tetragonal GeO$_{2}$(110)/cubic AlAs(110) heterostructure by r2SCAN+rVV10 with HSE06 band edges => valence offset (film less substrate) -2.06 eV, conduction offset (film less substrate) -0.287 eV
F-43m ZnS(100) on Cmc21 Bi2SiO5(100) by r2SCAN+rVV10 => shortest distance across 1.98 Å, interface dipole 1.52 eV
Pnma BaCO3(001) on Pn-3m Cu2O(111) by r2SCAN+rVV10 with HSE06 band edges => valence offset (film less substrate) -2.54 eV, conduction offset (film less substrate) 1.78 eV
Fm-3m Au(111) on R-3m RbHoS2(0001), fit 2 by r2SCAN+rVV10 => shortest distance across 3.43 Å, interface dipole 3.31 eV
rhombohedral ZnSnF$_{6}$(11$\bar{2}$0)/cubic CaO(100) by r2SCAN+rVV10 => work of separation 0.714 J/m², shortest distance across 1.97 Å, interface dipole 2.22 eV
Ir/InP(001) by r2SCAN with HSE06 band edges (remark: this method failed a lab check: a barrier's change between two contacts on one III–V crystal; this method failed a lab check: a barrier's change between two nitrides or other such compounds on Si or Ge) => electron barrier 0.591 eV, hole barrier 0.745 eV
interface between TiN(001) and AlF$_{3}$(11$\bar{2}$0) by r2SCAN+rVV10 with HSE06 band edges => electron barrier 1.72 eV
fcc Ag(111)/β-Zr$_{2}$N$_{2}$S(0001) by r2SCAN+rVV10 => shortest distance across 2.36 Å, interface dipole 0.487 eV
fcc Ag(111)/trigonal PtS$_{2}$(0001) by r2SCAN+rVV10 => shortest distance across 2.54 Å, interface dipole -0.791 eV
fcc Pt(111)/γ-Sr$_{2}$GeSe$_{4}$(010) by r2SCAN+rVV10 (remark: this method failed a lab check: work of separation) => work of separation 1.36 J/m²
CuZn(110) on Ca-ended CaZrO3(010) (orthorhombic perovskite structure) by r2SCAN+rVV10 with HSE06 band edges => electron barrier 1.97 eV
monoclinic Ta$_{2}$Se$_{3}$(10$\bar{1}$)/orthorhombic InVO$_{4}$(001) by r2SCAN+rVV10 => shortest distance across 1.97 Å, interface dipole -0.529 eV
trigonal Pr$_{2}$O$_{2}$S(0001)/hexagonal MoSe$_{2}$(0001) by r2SCAN+rVV10 => work of separation 0.357 J/m², shortest distance across 3.11 Å, interface dipole -0.00199 eV
ilmenite-type CaSnO$_{3}$(0001)/hexagonal BeO(0001)A by r2SCAN+rVV10 => work of separation 2.67 J/m², shortest distance across 1.85 Å, interface dipole -4.24 eV
cubic GaAs(100)/tetragonal BiOCl(001) by r2SCAN+rVV10 => work of separation 0.436 J/m², shortest distance across 2.91 Å, interface dipole 0.113 eV
cubic CuI(110)/orthorhombic ScAlO$_{3}$(100), lattice match 2 by r2SCAN+rVV10 => work of separation 0.450 J/m², shortest distance across 1.93 Å, interface dipole 0.638 eV
rhombohedral RbErS$_{2}$(0001)/cubic GaAs(111)A heterostructure, lattice match 2 by r2SCAN+rVV10 with HSE06 band edges (remark: 4f levels left out) => valence offset (film less substrate) 0.884 eV, conduction offset (film less substrate) 2.74 eV
interface between Sb(0001) and SrF$_{2}$(111) by r2SCAN+rVV10 (remark: this method failed a lab check: a work of adhesion's change between two substrates) => work of separation 0.210 J/m², work of adhesion (at most twice the metal's surface energy) 0.210 J/m², contact angle 108 degrees
orthorhombic Ti$_{9}$Se$_{2}$(010)/hexagonal VP(10$\bar{1}$0) by r2SCAN+rVV10 => work of separation 2.46 J/m², shortest distance across 2.36 Å, contact potential -0.851 eV
a-Si$_{0.9}$Zr$_{0.1}$O$_{2}$/4H-SiC gate stack by DFT-r2SCAN (remark: a learned potential made the glass) => insulator density 2.47 g/cm³, insulator's optical permittivity 2.27
cubic GaSb(110)/cubic BaSe(100) by r2SCAN+rVV10 => work of separation 0.303 J/m², shortest distance across 2.51 Å, interface dipole 1.13 eV
Fm-3m PaN(110) on I4/mmm In(110), fit 3 by r2SCAN+rVV10 => work of separation 1.58 J/m², shortest distance across 2.77 Å, contact potential -1.24 eV
Pm-3m YZn(100) on Fm-3m TiC(100) by r2SCAN+rVV10 => work of separation 2.61 J/m², shortest distance across 2.47 Å, contact potential -1.26 eV
InP/In$_{0.9375}$Al$_{0.0625}$As$_{0.3125}$P$_{0.6875}$ heterostructure, pseudomorphic on InP(001) by HSE06+SOC => electron barrier from the first layer into the second -0.0641 eV, hole barrier from the first layer into the second -0.171 eV, computed first layer's gap 1.38 eV, computed second layer's gap 1.15 eV